r2SCAN gives Si substituting for Ga in GaAl2BAs4 in R3m (1 in 4) a lattice constant a of 3.875 angstrom, a unit cell dimension c of 37.85 angstrom, an average of the 4 shortest interatomic distances from the doping site of 2.372 angstrom and a volumetric strain based on volume per atom of -0.529 %. PBEsol predicts that a (112̄0)-oriented film of CaPtAl₂ (approximately 9 Å thick, indexed in the unit cell of the ordered structure) has a lattice constant a of 5.766 angstrom, a b-axis length of 7.477 angstrom, a nearest-neighbor distance averaged over all atoms of 2.592 angstrom and a height difference Δz between the highest and lowest atoms of 6.907 angstrom.